DFT results

Task: estimate the HSE result for orthorhombic Y3VO6 (Ibca).
Answer: calculated direct band gap 2.92 eV and calculated band gap with SOC 2.92 eV

Q: What does HSE give for tetragonal Rb2CdSiSe4 (I-42m)?
A: The calculated direct band gap is 3.43 eV.

Task: estimate the HSE result for orthorhombic Dy3GaO6 (Cmc2_1) (remark: 4f levels left out).
Answer: calculated direct band gap 5.49 eV

Q: What does HSE give for orthorhombic CaTi2SnO6 (Pmm2)?
A: The calculated direct band gap is 3.37 eV and the calculated density is 4.37 g/cm³.

Task: estimate the HSE result for triclinic Rb4In2S5 (P-1).
Answer: calculated direct band gap 3.15 eV

Q: What does HSE give for LaVN3 (P1)?
A: The calculated direct band gap is 2.01 eV.

Task: estimate the HSE result for cubic Be4WO7 (F-43m).
Answer: calculated direct band gap 4.15 eV and calculated band gap with SOC 4.01 eV

Task: estimate the HSE result for Cu2HgSiTe2S2 (C2).
Answer: calculated direct band gap 1.08 eV, calculated density 5.94 g/cm³ and decomposition energy ΔEd (compound minus competing phases) 74 meV atom⁻¹